## L10 CoNi, at p = 15 GPa
r2SCAN meta-GGA results
volume: 10.0 A^3/atom

## molybdenum ditelluride (MoTe2), freestanding sheet
LAK results
remark: without LO-TO splitting
highest Γ-point phonon frequency: 290 cm-1